1. amorphous In-Ga-Zn oxide (In:Ga:Zn = 3:2:1), O atom (bonded to 1 In and 2 Ga; 2.54 Å from the defect) at an O vacancy (charge 0; the missing O was bonded to 1 In, 1 Ga and 1 Zn; nearest metals Zn at 2.1 Å, In at 2.3 Å, Ga at 2.5 Å, Ga at 2.6 Å and Zn at 3.2 Å): LAK on r²SCAN geometries (remark: such values missed their lab check; a learned potential made the glass) ¹⁷O C_Q 3.34 MHz